DFT results

Formula, Case, Theory, Remark, Result
c-Ge (Fd-3m) at a substitutional In doping level of 2.0×10²⁰ cm⁻³ (atomic fraction 0.463%), "periodic dopants in the neutral charge state, undoped r2SCAN lattice vectors, spin-orbit effects omitted, bottom of the conduction band taken at L", LAK on r2SCAN geometries, not checked against measurements, "VBM shift upon doping, with host-core alignment 0.051 eV; unfolded weight at the valence band edge Ev 95 %; In character of the VBM 1.7 %; shift of the conduction band minimum on doping, referenced to the host atomic cores 0.021 eV; Bloch character retained by the conduction band edge 99 %; In character at the bottom of the conduction band 0.2 %"
"F-substituted beta-Ga2O3 (C2/m, O-site fraction 1.67%, dopant concentration 9.5×10²⁰ cm⁻³)", "periodic neutral impurity centers of Cs symmetry, first shell of 3 Ga with 1 in tetrahedral coordination, pristine r2SCAN lattice vectors, non-SOC calculation", TASK on r2SCAN geometries, "not checked against measurements; another form is close in energy, and other methods may prefer it", "VBM shift upon doping, with host-core alignment -0.026 eV; unfolded weight at the valence band edge Ev 95 %; F character of the VBM 0.1 %; shift of the conduction band minimum on doping, referenced to the host atomic cores -0.103 eV; Bloch character retained by the conduction band edge 99 %; F character at the bottom of the conduction band 0.5 %"